DFT results

amorphous InGaZnO₄ quenched at 3 K/ps, O atom (bonded to 2 Ga and 2 Zn; 3.20 Å from the defect) at interstitial H (charge -1; as H on metal; nearest metals Zn at 1.7 Å, In at 2.0 Å, Ga at 2.4 Å, Zn at 3.0 Å and Ga at 3.1 Å); r2SCAN meta-GGA (remark: not checked against measurements; a learned potential made the glass; usually not the lowest form at this charge; without the cell's charged background, about 0.2 eV higher per unit of positive charge; with the core hole its sign may differ); O 1s binding energy shift without final-state effects, relative to the O average in the defect-free film 0.15 eV; O 1s BE shift (initial state only, same atom, defective minus pristine) 0.00 eV